When ScTaP<sub>2</sub> in R-3m is calculated with r2SCAN, the near-Fermi-level density of states (DOS, window half-width ≈ 0.2 eV) is 0.348 states/eV per atom, the average band velocity magnitude at E<sub>F</sub> is 5.493 10⁵ m/s, the Drude plasma energy ħω_p averaged over directions is 4.372 eV, the ab-plane unscreened plasma frequency is 4.705 eV, the ω<sub>p</sub> ∥ c is 3.617 eV and the bulk resistivity × MFP, directional mean is 15.90 10⁻¹⁶ Ω m². When ordered CdSn<sub>0.5</sub>Si<sub>0.5</sub>As<sub>2</sub> in I-42m is calculated with LDA, the V/N is 25 Å3/atom.